Computed values

crystal & space group & system & functional & remark & result \\
\hline
MnFeCo5 & P2/m & - & PBEsol & doubtful & volume per atom 10.3 Å³ per atom \\
PdTl2Br4Cl2 & I4/mmm & - & HSE06 & doubtful: the cell and its end members may not have kept one structure & formation energy referenced to the Fm-3m phases of PdTl$_2$Cl$_6$ and PdTl$_2$Br$_6$ 1.166 meV per atom \\
Mg3Y3RhPd2 & P-62m & (10-10) surface, 12.6 Å film & optPBE-vdW & - & work function Φ 3.27 eV \\
ZrTi7C4 & Pm & neutral C vacancy (site 3 of 3), 36-atom cell & r2SCAN+D3(BJ)-ATM & - & density of states within about 0.4 eV of the Fermi energy 0.688 states/eV per atom \\